First-principles data

Na2LiNpS4 (No. 10) was studied in r2SCAN shifted to the HSE06 gap, where its zero-frequency electronic refractive index equals 2.45, its electronic part of the relative permittivity (ε_el) equals 5.99, its refractive index at 589 nm equals 3.63, its long-wavelength Δn equals 0.424, its birefringence (λ = 589 nm) equals 2.506 and its absorption threshold for vertical transitions at α = 1 μm⁻¹ equals 1.98 eV.

NaPbFeO4 (No. 26) was studied in r2SCAN+U shifted to the HSE06 gap, where its zero-frequency electronic refractive index equals 2.23, its electronic part of the relative permittivity (ε_el) equals 4.96, its refractive index at 589 nm equals 2.38, its long-wavelength Δn equals 0.055, its birefringence (λ = 589 nm) equals 0.063 and its absorption threshold for vertical transitions at α = 1 μm⁻¹ equals 2.79 eV.

Within r2SCAN+U shifted to the HSE06 gap, Li2CdFeF6 (P1) is found to have a zero-frequency electronic refractive index of 1.51, an electronic part of the relative permittivity (ε_el) of 2.30, a refractive index at 589 nm of 1.53, a long-wavelength Δn of 0.009, a birefringence (λ = 589 nm) of 0.010 and an Abbe's number of 61.

C6H4Cl4GaNSTe (No. 2) was studied in r2SCAN+rVV10 shifted to the HSE06 gap, where its zero-frequency electronic refractive index equals 2.11, its electronic part of the relative permittivity (ε_el) equals 4.46, its refractive index at 589 nm equals 2.68, its long-wavelength Δn equals 0.719, its birefringence (λ = 589 nm) equals 1.727 and its absorption threshold for vertical transitions at α = 1 μm⁻¹ equals 1.79 eV.

Within r2SCAN+rVV10 shifted to the HSE06 gap, Mg3Cd2O4(OH)2 (P-3m1) is found to have a zero-frequency electronic refractive index of 1.84, an electronic part of the relative permittivity (ε_el) of 3.40, a refractive index at 589 nm of 1.88, a long-wavelength Δn of 0.052, a birefringence (λ = 589 nm) of 0.054 and an Abbe's number of 30.

Within r2SCAN shifted to the HSE06 gap, Gd(SO4)Cl (No. 14) is found to have a zero-frequency electronic refractive index of 1.72, an electronic part of the relative permittivity (ε_el) of 2.95, a refractive index at 589 nm of 1.73, a long-wavelength Δn of 0.024, a birefringence (λ = 589 nm) of 0.026 and an Abbe's number of 71.

Within r2SCAN+rVV10 shifted to the HSE06 gap, Y3Ag4InS8 (No. 166) is found to have a zero-frequency electronic refractive index of 2.77, an electronic part of the relative permittivity (ε_el) of 7.65, a refractive index at 589 nm of 2.96, a long-wavelength Δn of 0.108, a birefringence (λ = 589 nm) of 0.158 and an absorption threshold for vertical transitions at α = 1 μm⁻¹ of 1.40 eV.

C18H20O8P2Pb (No. 5) was studied in r2SCAN+rVV10 shifted to the HSE06 gap, where its zero-frequency electronic refractive index equals 1.75, its electronic part of the relative permittivity (ε_el) equals 3.07, its refractive index at 589 nm equals 1.79, its long-wavelength Δn equals 0.114, its birefringence (λ = 589 nm) equals 0.129 and its Abbe's number equals 30.

Within r2SCAN+U shifted to the HSE06 gap, CoPa2MoO8 (No. 82) is found to have a zero-frequency electronic refractive index of 2.39, an electronic part of the relative permittivity (ε_el) of 5.71, a refractive index at 589 nm of 2.51, a long-wavelength Δn of 0.019, a birefringence (λ = 589 nm) of 0.025 and an Abbe's number of 14.

Within r2SCAN+rVV10 shifted to the HSE06 gap, SrPb5Br12 (C2/m) is found to have a zero-frequency electronic refractive index of 2.11, an electronic part of the relative permittivity (ε_el) of 4.47, a refractive index at 589 nm of 2.21, a long-wavelength Δn of 0.088, a birefringence (λ = 589 nm) of 0.100 and an Abbe's number of 17.

Within r2SCAN shifted to the HSE06 gap, Ba6SnGe2 (Immm) is found to have a zero-frequency electronic refractive index of 4.17, an electronic part of the relative permittivity (ε_el) of 17.4, a refractive index at 589 nm of 3.45, a long-wavelength Δn of 0.042, a birefringence (λ = 589 nm) of 0.575 and an absorption threshold for vertical transitions at α = 1 μm⁻¹ of 0.72 eV.

Rb2KNpF8 (No. 119) was studied in r2SCAN shifted to the HSE06 gap, where its zero-frequency electronic refractive index equals 1.50, its electronic part of the relative permittivity (ε_el) equals 2.24, its refractive index at 589 nm equals 1.51, its long-wavelength Δn equals 0.007, its birefringence (λ = 589 nm) equals 0.008 and its Abbe's number equals 49.

Within r2SCAN shifted to the HSE06 gap, Li4SrP2 (R-3m) is found to have a zero-frequency electronic refractive index of 2.59, an electronic part of the relative permittivity (ε_el) of 6.73, a refractive index at 589 nm of 2.94, a long-wavelength Δn of 0.146, a birefringence (λ = 589 nm) of 0.266 and an absorption threshold for vertical transitions at α = 1 μm⁻¹ of 2.72 eV.

SrMg14MnO16 (No. 47) was studied in r2SCAN+U shifted to the HSE06 gap, where its zero-frequency electronic refractive index equals 1.75, its electronic part of the relative permittivity (ε_el) equals 3.05, its refractive index at 589 nm equals 1.77, its long-wavelength Δn equals 0.019, its birefringence (λ = 589 nm) equals 0.022 and its Abbe's number equals 51.

Within r2SCAN+U shifted to the HSE06 gap, Na3MnCr3O8 (R-3m) is found to have a zero-frequency electronic refractive index of 2.03, an electronic part of the relative permittivity (ε_el) of 4.12, a refractive index at 589 nm of 2.10, a long-wavelength Δn of 0.231, a birefringence (λ = 589 nm) of 0.270 and an Abbe's number of 18.

Within r2SCAN shifted to the HSE06 gap, Ba3Si6O12N2 (No. 147) is found to have a zero-frequency electronic refractive index of 1.70, an electronic part of the relative permittivity (ε_el) of 2.89, a refractive index at 589 nm of 1.72, a long-wavelength Δn of 0.012, a birefringence (λ = 589 nm) of 0.013 and an Abbe's number of 67.